| compound | space group | system | method | remark | result |
|---|---|---|---|---|---|
| diamond cubic silicon | Fd3̄m | substitutional zinc impurity next to a substitutional selenium impurity, charge +1, spin 1/2, about Cs symmetry, nucleus: Si with 4 Si at 2.35 to 2.37 Å, 2.35 Å from the atom with the most spin, mean of 2 alike | r2SCAN on HSE06 geometries | probably depends on the cell's size | net spin on the atom (in its Voronoi cell) 0.031 electrons |
| diamond-cubic Ge | Fd-3m | Al on Ge's site next to S on Ge's site, at the measured lattice, charge 0, spin 1/2, about C3v symmetry, nucleus: Ge with 4 Ge at 2.45 Å, 7.92 Å from the atom with the most spin, mean of 6 alike | PBEsol on HSE06 geometries | the cell is far too small for this state; sensitive to the k-mesh | net spin on the atom (in its Voronoi cell) 0.009 electrons |
| m-hafnia | - | titanium replacing hafnium next to calcium replacing hafnium, charge -1, spin 1/2, about C1 symmetry, nucleus: Hf with 7 O at 2.04 to 2.21 Å, 2.17 Å from the atom with the most spin | HSE | this charge is never the stable one | net spin on the atom (in its Voronoi cell) -0.006 electrons; net p spin on the atom (in its PAW sphere) -0.001 electrons; net d spin on the atom (in its PAW sphere) -0.005 electrons |
| 4H-silicon carbide | - | fluorine in an interstitial position next to sulfur replacing carbon, 4H polytype, charge 0, spin 1/2, on the hexagonal site of C, about Cs symmetry, nucleus: C with 4 Si at 1.84 to 1.88 Å, 1.84 Å from the atom with the most spin | r2SCAN on HSE06 geometries | probably depends on the cell's size | net spin on the atom (in its Voronoi cell) 0.027 electrons |
| rutile tin dioxide | - | antimony replacing tin next to gallium replacing tin, charge +1, spin 1/2, about Cs symmetry, nucleus: Sn with 6 O at 2.03 to 2.21 Å, 2.21 Å from the atom with the most spin | r2SCAN on HSE06 geometries | - | net spin on the atom (in its Voronoi cell) -0.007 electrons |
| zinc-blende GaP | F-43m | Mg on Ga's site next to a vacancy of P, charge +1, spin 1/2, about C3v symmetry, nucleus: Ga with 4 P at 2.36 to 2.39 Å, 3.67 Å from the atom with the most spin, mean of 3 alike | PBEsol on HSE06 geometries | this charge is never the stable one | net spin on the atom (in its Voronoi cell) 0.006 electrons |
| HfZrO₄ (HZO) | Pc | tantalum replacing hafnium next to scandium replacing hafnium, polar orthorhombic phase, Hf and Zr in alternate (001) planes, charge +1, spin 1/2, about C1 symmetry, nucleus: Ta with 7 O at 1.92 to 2.24 Å, part of the defect, 4.35 Å from the atom with the most spin | DD-PBE0 on HSE06 geometries | - | net spin on the atom (in its Voronoi cell) 0.000 electrons |
| cubic diamond (carbon) | - | substitutional silver impurity, charge +2, spin 1/2, about C3v symmetry, nucleus: C with 4 C at 1.52 to 1.55 Å, 2.25 Å from the atom with the most spin, mean of 3 alike | r2SCAN on HSE06 geometries | - | net spin on the atom (in its Voronoi cell) 0.041 electrons |
| β-Si3N4 | P63/m | Al on Si's site next to Al on Si's site, charge -1, spin 1/2, about Cs symmetry, nucleus: Si with 4 N at 1.69 to 1.75 Å, 4.32 Å from the atom with the most spin, mean of 2 alike | PBEsol on HSE06 geometries | - | net spin on the atom (in its Voronoi cell) 0.000 electrons |
| wurtzite aluminum nitride | P6₃mc | titanium replacing aluminum next to beryllium replacing aluminum, charge -1, spin 1/2, about Cs symmetry, nucleus: Ti with 5 N at 1.91 to 2.74 Å, part of the defect and with the most spin | DD-PBE0 on HSE06 geometries | - | net spin on the atom (in its Voronoi cell) 0.873 electrons |
| cubic yttria | Ia3̄ | calcium replacing yttrium, charge 0, spin 1/2, on the Y site with 6 O at a mean 2.28 Å, about C1 symmetry, nucleus: Y with 6 O at 2.17 to 2.53 Å, 2.53 Å from the atom with the most spin | r2SCAN on HSE06 geometries | a lower, rearranged state exists | net spin on the atom (in its Voronoi cell) -0.004 electrons |
| wurtzite gallium nitride | - | scandium replacing gallium next to lithium replacing gallium, charge -1, spin 1/2, about C1 symmetry, nucleus: Sc with 4 N at 1.99 to 2.11 Å, part of the defect, 4.65 Å from the atom with the most spin | DD-PBE0 on HSE06 geometries | - | net spin on the atom (in its Voronoi cell) 0.002 electrons |
| zinc-blende InP | F-43m | Ga on P's site, charge -1, spin 1/2, about C1 symmetry, nucleus: P with 4 In at 2.56 to 2.58 Å, 4.21 Å from the atom with the most spin | PBEsol on HSE06 geometries | - | net spin on the atom (in its Voronoi cell) 0.065 electrons |
| HfSiO₄ (hafnium silicate) | I4₁/amd | phosphorus replacing silicon next to phosphorus replacing silicon, charge -1, spin 1/2, about C1 symmetry, nucleus: Hf with 8 O at 2.11 to 2.34 Å, 3.78 Å from the atom with the most spin | PBEsol on HSE06 geometries | this charge is never the stable one | net spin on the atom (in its Voronoi cell) 0.027 electrons |
| α-quartz silica | P3₂21 | zirconium replacing silicon next to hafnium replacing silicon, charge +1, spin 1/2, about C1 symmetry, nucleus: Si with 4 O at 1.60 to 1.62 Å, 3.28 Å from the atom with the most spin | r2SCAN on HSE06 geometries | - | net spin on the atom (in its Voronoi cell) 0.000 electrons |
| zinc blende gallium arsenide | - | sulfur replacing arsenic next to nitrogen replacing arsenic, charge 0, spin 1/2, about Cs symmetry, nucleus: Ga with 4 As at 2.45 to 2.47 Å, 7.57 Å from the atom with the most spin | DD-PBE0 on HSE06 geometries | this charge is never the stable one; probably depends on the cell's size | net spin on the atom (in its Voronoi cell) 0.013 electrons |
| monoclinic zirconium dioxide | P2₁/c | tantalum replacing zirconium next to lanthanum replacing zirconium, charge -1, spin 1/2, about C1 symmetry, nucleus: La with 7 O at 2.27 to 2.46 Å, part of the defect, 3.38 Å from the atom with the most spin | PBEsol on HSE06 geometries | - | net spin on the atom (in its Voronoi cell) 0.004 electrons |
| rutile titanium dioxide | P4₂/mnm | palladium replacing titanium, charge +1, spin 1/2, about C1 symmetry, nucleus: Ti with 6 O at 1.82 to 2.19 Å, 2.19 Å from the atom with the most spin | HSE | a lower, rearranged state exists | net spin on the atom (in its Voronoi cell) -0.016 electrons; net s spin on the atom (in its PAW sphere) -0.001 electrons; net p spin on the atom (in its PAW sphere) -0.002 electrons; net d spin on the atom (in its PAW sphere) -0.015 electrons |
| α-aluminum oxide | - | yttrium replacing aluminum next to yttrium replacing aluminum, charge -1, spin 1/2, about C1 symmetry, nucleus: Y with 7 O at 2.09 to 3.02 Å, part of the defect, 3.25 Å from the atom with the most spin | DD-PBE0 on HSE06 geometries | - | net spin on the atom (in its Voronoi cell) 0.257 electrons |
| beta-Ga2O3 | C2/m | F on O's site next to Fe on Ga's site, charge +1, spin 5/2, on the O site with 3 Ga at a mean 1.91 Å and the Ga site with 6 O at a mean 2.00 Å, about C1 symmetry, nucleus: Fe with 5 O at 1.93 to 2.10 Å and 1 F at 2.19 Å, part of the defect and with the most spin | DD-PBE0 on HSE06 geometries | - | net spin on the atom (in its Voronoi cell) 4.321 electrons |
| B4 zinc oxide | - | tin replacing zinc next to magnesium replacing zinc, charge +1, spin 1/2, about Cs symmetry, nucleus: Sn with 4 O at 2.02 to 2.03 Å, part of the defect and with the most spin | DD-PBE0 on HSE06 geometries | probably depends on the cell's size | net spin on the atom (in its Voronoi cell) 0.183 electrons |
| c-boron nitride | - | manganese replacing boron, charge 0, spin 2, about D2d symmetry, nucleus: Mn with 4 N at 1.81 to 1.82 Å, part of the defect and with the most spin | DD-PBE0 on HSE06 geometries | the ground state is unsure | net spin on the atom (in its Voronoi cell) 3.493 electrons |
| hexagonal lanthana | - | cobalt replacing lanthanum, charge -2, spin 1, about C1 symmetry, nucleus: La with 7 O at 2.38 to 2.76 Å, 4.78 Å from the atom with the most spin | r2SCAN on HSE06 geometries | - | net spin on the atom (in its Voronoi cell) 0.002 electrons |